Relaxed structures from a DFT study of Ni substituting for Al at the Σ5 (310)[001] symmetric tilt grain boundary in CsCl-type RhAl

They can include metastable forms and reference structures, such as a clean host or a free molecule. Learned potentials proposed many of the starting structures, and made any amorphous part.

A periodic cell (Al77NiRh78, net moment 0.6 μB), relaxed in r2SCAN with the first 24 atoms held:
156
Lattice="8.9356 0 0 0 9.419 0 0 0 25.4271" pbc="T T T"
Rh 0 4.357 0
Rh 2.979 4.357 0
Rh 5.957 4.357 0
Al 1.489 8.92 0
Al 4.468 8.92 0
Al 7.446 8.92 0
Rh 0 1.324 1.293
Rh 2.979 1.324 1.293
Rh 5.957 1.324 1.293
Al 1.489 6.071 1.302
Al 4.468 6.071 1.302
Al 7.446 6.071 1.302
Al 1.489 3.238 1.938
Al 4.468 3.238 1.938
Al 7.446 3.238 1.938
Al 1.489 3.238 23.49
Al 4.468 3.238 23.49
Al 7.446 3.238 23.49
Rh 0 1.324 24.134
Rh 2.979 1.324 24.134
Rh 5.957 1.324 24.134
Al 1.489 6.071 24.125
Al 4.468 6.071 24.125
Al 7.446 6.071 24.125
Rh -0.001 7.962 2.081
Rh 2.979 7.962 2.08
Rh 5.957 7.962 2.08
Al 1.489 0.447 3.061
Al 4.468 0.447 3.062
Al 7.446 0.447 3.062
Rh 2.979 5.103 3.06
Rh 5.957 5.102 3.063
Rh 8.935 5.103 3.06
Rh -0.001 2.351 4.024
Rh 2.979 2.351 4.024
Rh 5.957 2.352 4.029
Al 1.489 7.057 3.974
Al 4.47 7.057 3.976
Al 7.444 7.057 3.976
Al 1.489 4.202 4.956
Al 4.467 4.202 4.962
Al 7.446 4.202 4.962
Rh 2.978 8.933 4.958
Rh 5.957 8.934 4.963
Rh 8.934 8.933 4.958
Al 1.489 1.417 5.885
Al 4.466 1.416 5.885
Al 7.447 1.417 5.885
Rh 2.979 6.11 5.863
Rh 5.956 6.108 5.874
Rh 8.934 6.11 5.863
Al 1.488 8 6.844
Rh 0.001 3.298 6.858
Rh 2.976 3.298 6.858
Rh 5.956 3.301 6.871
Al 4.466 7.996 6.85
Al 7.447 7.996 6.85
Rh 2.978 0.48 7.762
Rh 5.956 0.48 7.77
Rh 8.934 0.48 7.762
Al 1.488 5.21 7.765
Al 4.461 5.2 7.793
Al 7.451 5.2 7.793
Rh 0.002 7.064 8.695
Rh 2.974 7.064 8.694
Rh 5.956 7.06 8.704
Al 1.488 2.366 8.799
Al 4.463 2.356 8.764
Al 7.45 2.355 8.764
Rh 0.012 4.303 9.641
Rh 2.964 4.304 9.642
Rh 5.956 4.296 9.692
Al 1.488 8.953 9.66
Al 4.466 8.97 9.671
Al 7.444 8.969 9.67
Rh 2.981 1.414 10.632
Rh 8.931 1.414 10.632
Rh 5.956 1.464 10.665
Al 1.488 6.101 10.802
Al 4.46 6.165 10.765
Al 7.452 6.164 10.765
Al 4.375 3.358 11.417
Al 7.537 3.359 11.416
Rh 0.005 8.066 11.428
Rh 2.969 8.066 11.429
Rh 5.955 8.086 11.431
Ni 1.487 3.303 11.55
Al 4.455 0.507 12.701
Al 7.46 0.507 12.701
Al 1.489 0.58 12.683
Rh 5.957 5.068 12.71
Rh 3.003 5.176 12.748
Rh 8.911 5.176 12.75
Al 1.491 3.344 13.863
Al 4.466 3.368 14.005
Al 7.453 3.368 14.005
Rh 0.002 8.101 13.988
Rh 2.982 8.102 13.989
Rh 5.96 8.101 13.994
Al 1.491 6.183 14.656
Al 4.469 6.187 14.656
Al 7.448 6.187 14.657
Rh 2.984 1.457 14.776
Rh 5.959 1.462 14.773
Rh 8.935 1.457 14.776
Rh 0.018 4.301 15.749
Rh 2.964 4.301 15.748
Rh 5.958 4.315 15.76
Al 1.491 8.978 15.754
Al 4.468 8.978 15.758
Al 7.45 8.978 15.758
Al 1.49 2.364 16.653
Al 4.466 2.362 16.668
Al 7.451 2.362 16.668
Rh 0.004 7.069 16.726
Rh 2.979 7.069 16.726
Rh 5.959 7.07 16.725
Al 1.49 5.212 17.649
Al 4.462 5.212 17.643
Al 7.455 5.212 17.643
Rh 0.003 0.485 17.661
Rh 2.978 0.485 17.661
Rh 5.958 0.487 17.657
Rh 0.003 3.306 18.561
Rh 2.978 3.306 18.56
Rh 5.958 3.309 18.559
Al 1.49 8.002 18.582
Al 4.469 8.003 18.58
Al 7.447 8.003 18.58
Al 1.49 1.421 19.545
Al 4.469 1.422 19.543
Al 7.447 1.422 19.543
Rh 0.001 6.115 19.56
Rh 2.979 6.115 19.56
Rh 5.958 6.115 19.558
Al 1.49 4.206 20.47
Al 4.468 4.207 20.468
Al 7.447 4.207 20.468
Rh 0 8.937 20.467
Rh 2.98 8.937 20.467
Rh 5.958 8.938 20.465
Rh 0 2.355 21.4
Rh 2.979 2.355 21.399
Rh 5.957 2.355 21.399
Al 1.49 7.059 21.453
Al 4.469 7.059 21.452
Al 7.446 7.059 21.452
Al 1.489 0.45 22.366
Al 4.468 0.45 22.366
Al 7.446 0.45 22.366
Rh 0 5.105 22.366
Rh 2.979 5.105 22.366
Rh 5.957 5.105 22.364
Rh -0.001 7.963 23.346
Rh 2.978 7.963 23.346
Rh 5.957 7.963 23.345

A periodic cell (Al77NiRh78, net moment 0.7 μB), relaxed in r2SCAN with the first 24 atoms held:
156
Lattice="8.9356 0 0 0 9.419 0 0 0 25.4271" pbc="T T T"
Rh 0 4.357 0
Rh 2.979 4.357 0
Rh 5.957 4.357 0
Al 1.489 8.92 0
Al 4.468 8.92 0
Al 7.446 8.92 0
Rh 0 1.324 1.293
Rh 2.979 1.324 1.293
Rh 5.957 1.324 1.293
Al 1.489 6.071 1.302
Al 4.468 6.071 1.302
Al 7.446 6.071 1.302
Al 1.489 3.238 1.938
Al 4.468 3.238 1.938
Al 7.446 3.238 1.938
Al 1.489 3.238 23.49
Al 4.468 3.238 23.49
Al 7.446 3.238 23.49
Rh 0 1.324 24.134
Rh 2.979 1.324 24.134
Rh 5.957 1.324 24.134
Al 1.489 6.071 24.125
Al 4.468 6.071 24.125
Al 7.446 6.071 24.125
Rh -0.001 7.962 2.079
Rh 2.978 7.962 2.079
Rh 5.957 7.962 2.079
Al 1.489 0.447 3.059
Al 4.468 0.447 3.059
Al 7.445 0.447 3.059
Rh 2.978 5.103 3.059
Rh 5.957 5.104 3.061
Rh 8.935 5.103 3.059
Rh -0.001 2.353 4.024
Rh 2.978 2.353 4.024
Rh 5.957 2.353 4.025
Al 1.489 7.058 3.972
Al 4.468 7.058 3.973
Al 7.445 7.058 3.973
Al 1.489 4.205 4.952
Al 4.467 4.205 4.954
Al 7.446 4.205 4.954
Rh 2.978 8.934 4.956
Rh 5.956 8.934 4.957
Rh 8.934 8.934 4.956
Al 1.488 1.416 5.878
Al 4.468 1.417 5.879
Al 7.444 1.417 5.879
Rh 2.978 6.111 5.863
Rh 5.956 6.111 5.866
Rh 8.935 6.111 5.863
Al 1.488 7.998 6.843
Al 4.466 7.996 6.844
Al 7.446 7.996 6.844
Rh -0.001 3.305 6.86
Rh 2.977 3.305 6.86
Rh 5.956 3.307 6.862
Rh 2.98 0.477 7.752
Rh 5.956 0.478 7.76
Rh 8.933 0.477 7.752
Al 1.488 5.21 7.774
Al 4.463 5.209 7.78
Al 7.449 5.209 7.78
Al 1.488 2.358 8.742
Al 4.474 2.36 8.747
Al 7.437 2.36 8.747
Rh 0.001 7.061 8.697
Rh 2.975 7.061 8.697
Rh 5.956 7.062 8.702
Rh 0.009 4.308 9.675
Rh 2.967 4.309 9.675
Rh 5.956 4.318 9.674
Al 1.488 8.962 9.667
Al 4.468 8.957 9.66
Al 7.442 8.957 9.66
Rh 2.997 1.427 10.581
Rh 8.913 1.427 10.581
Rh 5.955 1.453 10.645
Al 1.488 6.173 10.799
Al 4.451 6.194 10.794
Al 7.46 6.194 10.795
Al 1.488 3.252 11.446
Al 4.457 3.338 11.412
Al 7.453 3.337 11.413
Rh 0.006 8.109 11.443
Rh 2.969 8.109 11.443
Rh 5.955 8.109 11.438
Al 4.382 0.53 12.715
Al 7.534 0.531 12.715
Ni 1.489 0.907 12.714
Rh 0 5.052 12.716
Rh 2.978 5.053 12.716
Rh 5.956 5.067 12.716
Al 1.491 3.252 13.984
Al 4.461 3.337 14.017
Al 7.457 3.337 14.017
Rh 0.011 8.106 13.983
Rh 2.973 8.105 13.984
Rh 5.96 8.107 13.988
Al 1.491 6.172 14.632
Al 4.455 6.194 14.636
Al 7.463 6.194 14.636
Rh 3.001 1.425 14.847
Rh 8.917 1.426 14.848
Rh 5.96 1.451 14.784
Rh 0.012 4.306 15.754
Rh 2.97 4.306 15.754
Rh 5.959 4.317 15.755
Al 1.491 8.96 15.76
Al 4.472 8.954 15.767
Al 7.447 8.954 15.767
Al 1.491 2.357 16.687
Al 4.477 2.359 16.681
Al 7.44 2.359 16.681
Rh 0.005 7.06 16.731
Rh 2.978 7.06 16.731
Rh 5.959 7.061 16.726
Al 4.465 5.208 17.648
Al 7.451 5.208 17.648
Rh 2.982 0.477 17.675
Rh 5.958 0.477 17.668
Rh 8.935 0.477 17.676
Al 1.49 5.209 17.654
Rh 0.002 3.305 18.569
Rh 2.98 3.305 18.569
Rh 5.958 3.306 18.565
Al 1.49 7.997 18.584
Al 4.469 7.995 18.583
Al 7.448 7.995 18.583
Al 1.49 1.415 19.55
Al 4.47 1.417 19.549
Al 7.446 1.417 19.549
Rh 0.001 6.11 19.566
Rh 2.979 6.11 19.566
Rh 5.958 6.111 19.562
Al 1.49 4.204 20.476
Al 4.469 4.204 20.474
Al 7.447 4.204 20.474
Rh 0 8.933 20.471
Rh 2.98 8.934 20.471
Rh 5.958 8.933 20.47
Rh 0 2.352 21.403
Rh 2.979 2.352 21.403
Rh 5.957 2.353 21.402
Al 1.49 7.058 21.456
Al 4.468 7.057 21.455
Al 7.446 7.057 21.455
Al 1.49 0.447 22.368
Al 4.468 0.447 22.368
Al 7.446 0.448 22.368
Rh 0 5.103 22.369
Rh 2.979 5.103 22.369
Rh 5.957 5.104 22.367
Rh 0 7.962 23.348
Rh 2.978 7.962 23.348
Rh 5.957 7.962 23.348

A periodic cell (Al77NiRh78, net moment 1.2 μB), relaxed in r2SCAN with the first 24 atoms held:
156
Lattice="8.9356 0 0 0 9.419 0 0 0 25.4271" pbc="T T T"
Rh 0 4.357 0
Rh 2.979 4.357 0
Rh 5.957 4.357 0
Al 1.489 8.92 0
Al 4.468 8.92 0
Al 7.446 8.92 0
Rh 0 1.324 1.293
Rh 2.979 1.324 1.293
Rh 5.957 1.324 1.293
Al 1.489 6.071 1.302
Al 4.468 6.071 1.302
Al 7.446 6.071 1.302
Al 1.489 3.238 1.938
Al 4.468 3.238 1.938
Al 7.446 3.238 1.938
Al 1.489 3.238 23.49
Al 4.468 3.238 23.49
Al 7.446 3.238 23.49
Rh 0 1.324 24.134
Rh 2.979 1.324 24.134
Rh 5.957 1.324 24.134
Al 1.489 6.071 24.125
Al 4.468 6.071 24.125
Al 7.446 6.071 24.125
Rh 0 7.964 2.077
Rh 2.978 7.964 2.077
Rh 5.957 7.964 2.078
Al 1.489 0.45 3.06
Al 4.468 0.449 3.061
Al 7.445 0.449 3.061
Rh 2.978 5.106 3.055
Rh 5.957 5.106 3.057
Rh 8.935 5.106 3.055
Rh 2.978 2.355 4.019
Rh 5.956 2.356 4.022
Rh 8.934 2.355 4.018
Al 1.488 7.064 3.97
Al 4.467 7.065 3.971
Al 7.446 7.065 3.971
Al 1.488 4.208 4.95
Al 4.467 4.208 4.95
Al 7.446 4.208 4.95
Rh 2.977 8.939 4.958
Rh 5.956 8.939 4.963
Rh 8.935 8.939 4.958
Al 1.488 1.423 5.877
Al 4.468 1.422 5.88
Al 7.444 1.422 5.88
Rh 2.977 6.118 5.852
Rh 5.956 6.119 5.857
Rh 8.934 6.118 5.853
Rh 2.978 3.307 6.842
Rh 8.933 3.307 6.841
Al 1.488 8.003 6.847
Rh 5.956 3.312 6.856
Al 4.463 8.003 6.854
Al 7.447 8.003 6.854
Rh 2.977 0.492 7.761
Rh 5.955 0.492 7.77
Rh 8.934 0.492 7.761
Al 1.488 5.227 7.772
Al 4.468 5.224 7.761
Al 7.442 5.224 7.761
Al 1.487 2.364 8.746
Rh 2.976 7.07 8.697
Rh 5.955 7.072 8.699
Rh 8.934 7.069 8.697
Al 4.464 2.369 8.751
Al 7.446 2.368 8.751
Rh 2.989 4.307 9.614
Rh 8.922 4.306 9.613
Rh 5.955 4.327 9.661
Al 1.487 8.965 9.651
Al 4.457 8.978 9.673
Al 7.452 8.979 9.672
Rh 5.954 1.463 10.65
Rh 0.002 1.475 10.652
Rh 2.971 1.475 10.653
Ni 1.485 6.137 10.783
Al 4.408 6.178 10.781
Al 7.503 6.178 10.781
Al 4.452 3.375 11.406
Al 7.458 3.375 11.406
Al 1.487 3.451 11.383
Rh 0.02 8.115 11.429
Rh 2.952 8.113 11.429
Rh 5.955 8.075 11.42
Al 1.49 0.513 12.714
Al 4.465 0.486 12.701
Al 7.451 0.485 12.7
Rh 5.958 5.073 12.718
Rh 0.009 5.072 12.781
Rh 2.973 5.071 12.78
Al 1.492 3.33 14.006
Al 4.469 3.342 14.01
Al 7.45 3.342 14.01
Rh 0.003 8.075 13.998
Rh 2.981 8.075 13.997
Rh 5.96 8.077 14.002
Al 1.492 6.17 14.672
Al 4.471 6.167 14.664
Al 7.448 6.167 14.665
Rh 0.001 1.44 14.787
Rh 2.983 1.44 14.786
Rh 5.96 1.445 14.781
Rh 0.002 4.295 15.776
Rh 2.981 4.295 15.777
Rh 5.959 4.299 15.771
Al 1.492 8.957 15.762
Al 4.471 8.959 15.764
Al 7.449 8.959 15.764
Al 1.491 2.345 16.678
Al 4.471 2.345 16.678
Al 7.447 2.345 16.678
Rh 0.002 7.057 16.737
Rh 2.982 7.057 16.737
Rh 5.959 7.055 16.737
Rh 0.002 0.473 17.667
Rh 2.98 0.472 17.667
Rh 5.959 0.472 17.666
Al 1.491 5.204 17.662
Al 4.469 5.204 17.662
Al 7.449 5.204 17.662
Rh 0.001 3.297 18.569
Rh 2.981 3.297 18.569
Rh 5.959 3.296 18.569
Al 1.491 7.992 18.589
Al 4.47 7.992 18.589
Al 7.448 7.992 18.589
Al 1.49 1.413 19.55
Al 4.469 1.412 19.55
Al 7.447 1.412 19.55
Rh 0.001 6.107 19.569
Rh 2.979 6.107 19.569
Rh 5.958 6.107 19.569
Al 1.49 4.199 20.476
Al 4.468 4.199 20.476
Al 7.447 4.199 20.476
Rh 0.001 8.931 20.471
Rh 2.979 8.931 20.471
Rh 5.958 8.931 20.471
Rh 0 2.349 21.403
Rh 2.979 2.349 21.403
Rh 5.957 2.349 21.404
Al 1.49 7.056 21.458
Al 4.468 7.056 21.458
Al 7.447 7.056 21.458
Al 1.49 0.447 22.37
Al 4.468 0.447 22.37
Al 7.447 0.447 22.37
Rh 0 5.102 22.37
Rh 2.979 5.102 22.37
Rh 5.957 5.102 22.369
Rh -0.001 7.962 23.349
Rh 2.978 7.961 23.349
Rh 5.957 7.961 23.349

A periodic cell (Al77NiRh78, net moment 1.4 μB), relaxed in r2SCAN with the first 24 atoms held:
156
Lattice="8.9356 0 0 0 9.419 0 0 0 25.4271" pbc="T T T"
Rh 0 4.357 0
Rh 2.979 4.357 0
Rh 5.957 4.357 0
Al 1.489 8.92 0
Al 4.468 8.92 0
Al 7.446 8.92 0
Rh 0 1.324 1.293
Rh 2.979 1.324 1.293
Rh 5.957 1.324 1.293
Al 1.489 6.071 1.302
Al 4.468 6.071 1.302
Al 7.446 6.071 1.302
Al 1.489 3.238 1.938
Al 4.468 3.238 1.938
Al 7.446 3.238 1.938
Al 1.489 3.238 23.49
Al 4.468 3.238 23.49
Al 7.446 3.238 23.49
Rh 0 1.324 24.134
Rh 2.979 1.324 24.134
Rh 5.957 1.324 24.134
Al 1.489 6.071 24.125
Al 4.468 6.071 24.125
Al 7.446 6.071 24.125
Rh -0.001 7.963 2.074
Rh 2.979 7.963 2.074
Rh 5.957 7.963 2.077
Al 1.489 0.447 3.059
Al 4.468 0.448 3.061
Al 7.446 0.449 3.061
Rh -0.001 5.104 3.056
Rh 2.978 5.104 3.056
Rh 5.957 5.105 3.059
Rh 0.001 2.355 4.022
Rh 2.977 2.355 4.022
Rh 5.956 2.355 4.025
Al 1.489 7.063 3.971
Al 4.466 7.061 3.97
Al 7.447 7.061 3.97
Rh 0.001 8.935 4.949
Rh 2.976 8.935 4.949
Al 1.489 4.208 4.953
Al 4.465 4.208 4.956
Al 7.448 4.208 4.956
Rh 5.956 8.936 4.955
Al 1.488 1.419 5.879
Al 4.466 1.42 5.879
Al 7.446 1.421 5.879
Rh 0.002 6.118 5.855
Rh 2.975 6.118 5.855
Rh 5.956 6.116 5.859
Al 4.464 8 6.843
Al 7.449 8 6.843
Rh 0.002 3.313 6.857
Rh 2.975 3.313 6.857
Rh 5.956 3.311 6.861
Al 1.488 8.014 6.88
Rh 2.992 0.489 7.738
Rh 8.919 0.489 7.738
Rh 5.956 0.481 7.758
Al 1.488 5.217 7.769
Al 4.461 5.218 7.769
Al 7.451 5.219 7.769
Al 4.462 2.352 8.744
Al 7.449 2.352 8.745
Rh 2.986 7.057 8.702
Rh 5.955 7.062 8.693
Rh 8.926 7.057 8.702
Al 1.488 2.304 8.759
Ni 1.488 8.988 9.634
Al 4.437 8.968 9.648
Al 7.473 8.968 9.648
Rh 0.002 4.301 9.656
Rh 2.974 4.302 9.656
Rh 5.956 4.308 9.66
Rh 5.955 1.444 10.629
Rh 2.986 1.441 10.652
Rh 8.924 1.441 10.653
Al 1.488 6.193 10.747
Al 4.46 6.176 10.775
Al 7.452 6.176 10.775
Al 1.488 3.337 11.405
Al 4.46 3.333 11.405
Al 7.451 3.333 11.406
Rh 0.006 8.093 11.424
Rh 2.969 8.092 11.423
Rh 5.955 8.094 11.41
Al 1.49 0.499 12.691
Al 4.465 0.493 12.704
Al 7.449 0.493 12.705
Rh 5.956 5.047 12.708
Rh 0.001 5.056 12.713
Rh 2.976 5.056 12.713
Al 1.491 3.341 14.012
Al 4.467 3.34 14.011
Al 7.45 3.34 14.011
Rh 0 8.08 13.995
Rh 2.982 8.08 13.994
Rh 5.959 8.082 13.992
Al 1.49 6.17 14.65
Al 4.469 6.169 14.647
Al 7.448 6.169 14.647
Rh 0.002 1.446 14.788
Rh 2.981 1.446 14.788
Rh 5.959 1.445 14.783
Rh 0.001 4.305 15.769
Rh 2.98 4.305 15.769
Rh 5.958 4.305 15.766
Al 1.491 8.96 15.762
Al 4.47 8.96 15.761
Al 7.448 8.96 15.761
Al 1.491 2.349 16.678
Al 4.469 2.349 16.677
Al 7.448 2.349 16.677
Rh 0.002 7.059 16.732
Rh 2.98 7.059 16.731
Rh 5.959 7.058 16.729
Rh 0.001 0.474 17.665
Rh 2.98 0.474 17.665
Rh 5.958 0.475 17.663
Al 1.49 5.207 17.66
Al 4.469 5.207 17.659
Al 7.447 5.207 17.659
Rh 0.001 3.299 18.568
Rh 2.98 3.299 18.568
Rh 5.958 3.299 18.567
Al 1.49 7.994 18.585
Al 4.469 7.994 18.584
Al 7.447 7.994 18.584
Al 1.49 1.414 19.549
Al 4.468 1.414 19.549
Al 7.447 1.414 19.549
Rh 0 6.108 19.567
Rh 2.979 6.109 19.567
Rh 5.957 6.109 19.565
Al 1.49 4.201 20.475
Al 4.468 4.201 20.475
Al 7.447 4.201 20.475
Rh 0 8.932 20.469
Rh 2.979 8.932 20.469
Rh 5.958 8.932 20.468
Rh 2.978 2.35 21.403
Rh 0 2.35 21.402
Rh 5.957 2.35 21.402
Al 1.489 7.056 21.456
Al 4.468 7.057 21.456
Al 7.446 7.057 21.456
Al 1.489 0.447 22.369
Al 4.468 0.447 22.368
Al 7.446 0.447 22.369
Rh 0 5.102 22.369
Rh 2.979 5.102 22.369
Rh 5.957 5.103 22.368
Rh -0.001 7.962 23.347
Rh 2.978 7.961 23.347
Rh 5.957 7.962 23.347

A slab (Al77NiRh78, net moment 1.1 μB), relaxed in r2SCAN with the first 24 atoms held:
156
Lattice="8.9356 0 0 0 9.419 0 0 0 38.47" pbc="T T F"
Al 1.491 3.22 15.878
Al 4.47 3.22 15.878
Al 7.448 3.22 15.878
Rh 0.002 1.298 16.538
Rh 2.98 1.298 16.538
Rh 5.959 1.298 16.538
Al 1.491 6.065 16.52
Al 4.47 6.065 16.52
Al 7.448 6.065 16.52
Rh 0.002 4.334 17.822
Rh 2.98 4.334 17.822
Rh 5.959 4.334 17.822
Al 1.491 8.882 17.813
Al 4.47 8.882 17.813
Al 7.448 8.882 17.813
Rh 0.002 1.294 19.109
Rh 2.98 1.294 19.109
Rh 5.959 1.294 19.109
Al 1.491 6.041 19.126
Al 4.47 6.041 19.126
Al 7.448 6.041 19.126
Al 1.491 3.213 19.758
Al 4.47 3.213 19.758
Al 7.448 3.213 19.758
Al 1.492 3.185 6.507
Al 4.47 3.184 6.507
Al 7.449 3.184 6.507
Rh 0.002 1.374 7.342
Rh 2.98 1.374 7.342
Rh 5.959 1.374 7.342
Al 1.491 8.89 8.114
Al 4.469 8.89 8.114
Al 7.448 8.89 8.114
Rh 0.003 4.237 8.2
Rh 2.981 4.237 8.2
Rh 5.96 4.237 8.2
Al 1.491 2.374 9.122
Al 4.47 2.374 9.122
Al 7.448 2.374 9.122
Rh 0.001 7.11 9.134
Rh 2.979 7.11 9.134
Rh 5.958 7.11 9.134
Al 1.491 5.227 9.982
Al 4.47 5.227 9.983
Al 7.448 5.227 9.983
Rh 0.002 0.483 10.089
Rh 2.98 0.483 10.089
Rh 5.959 0.483 10.089
Al 1.491 7.981 10.946
Al 4.469 7.981 10.946
Al 7.448 7.981 10.946
Rh 0.002 3.311 11.01
Rh 2.981 3.311 11.01
Rh 5.959 3.311 11.01
Al 1.491 1.413 11.94
Al 4.469 1.413 11.94
Al 7.448 1.413 11.94
Rh 0.002 6.096 11.978
Rh 2.98 6.096 11.978
Rh 5.959 6.096 11.978
Al 1.491 4.204 12.873
Al 4.469 4.203 12.873
Al 7.448 4.203 12.873
Rh 0.001 8.922 12.862
Rh 2.98 8.922 12.862
Rh 5.958 8.922 12.862
Rh 0.001 2.344 13.82
Rh 2.98 2.344 13.82
Rh 5.958 2.344 13.82
Al 1.491 7.048 13.834
Al 4.469 7.048 13.834
Al 7.448 7.048 13.834
Al 1.491 0.436 14.751
Al 4.469 0.436 14.751
Al 7.448 0.436 14.751
Rh 0.002 5.09 14.783
Rh 2.98 5.09 14.783
Rh 5.959 5.09 14.783
Rh 0.002 7.951 15.736
Rh 2.981 7.951 15.736
Rh 5.959 7.951 15.736
Rh 0 7.934 19.903
Rh 2.98 7.934 19.902
Rh 5.958 7.935 19.903
Al 1.491 0.421 20.874
Al 4.469 0.421 20.874
Al 7.448 0.421 20.874
Rh 0.001 5.08 20.885
Rh 2.98 5.08 20.885
Rh 5.958 5.079 20.887
Rh 0.001 2.324 21.834
Rh 2.98 2.324 21.834
Rh 5.958 2.324 21.836
Al 1.491 7.028 21.796
Al 4.471 7.027 21.797
Al 7.447 7.027 21.797
Al 1.491 4.176 22.773
Al 4.469 4.176 22.774
Al 7.449 4.176 22.774
Rh 0.001 8.909 22.776
Rh 2.981 8.909 22.776
Rh 5.959 8.91 22.779
Al 1.491 1.392 23.69
Al 4.468 1.393 23.689
Al 7.449 1.393 23.689
Rh 0.002 6.085 23.698
Rh 2.981 6.085 23.698
Rh 5.959 6.084 23.703
Al 1.491 7.98 24.647
Al 4.47 7.978 24.65
Al 7.448 7.978 24.65
Rh 0.003 3.263 24.656
Rh 2.98 3.263 24.656
Rh 5.959 3.266 24.661
Rh 0.001 0.461 25.581
Rh 2.981 0.461 25.581
Rh 5.959 0.464 25.589
Al 4.462 5.148 25.614
Al 7.456 5.147 25.615
Al 1.491 5.151 25.605
Rh 5.959 7.05 26.518
Rh 0.003 7.055 26.516
Rh 2.978 7.055 26.515
Al 1.491 2.338 26.591
Al 4.468 2.337 26.57
Al 7.45 2.337 26.571
Rh 0.007 4.202 27.456
Rh 2.975 4.202 27.455
Rh 5.959 4.203 27.463
Al 1.491 8.972 27.473
Al 4.471 8.972 27.474
Al 7.447 8.972 27.474
Al 1.491 6.087 28.404
Al 4.463 6.102 28.415
Al 7.454 6.103 28.415
Rh 3.002 1.425 28.469
Rh 8.917 1.424 28.469
Rh 5.959 1.456 28.51
Rh 0.007 8.028 29.269
Rh 2.975 8.029 29.268
Rh 5.959 8.016 29.269
Ni 1.492 3.262 29.547
Al 4.414 3.331 29.465
Al 7.503 3.33 29.465
Rh 0.01 5.249 30.198
Rh 2.97 5.249 30.198
Rh 5.958 5.212 30.198
Al 4.47 0.421 30.32
Al 7.447 0.421 30.32
Al 1.492 0.523 30.329
Al 1.491 7.01 31.188
Al 4.455 6.968 31.204
Al 7.462 6.969 31.204
Rh 0.008 8.808 31.959
Rh 2.974 8.808 31.96
Rh 5.959 8.769 31.963
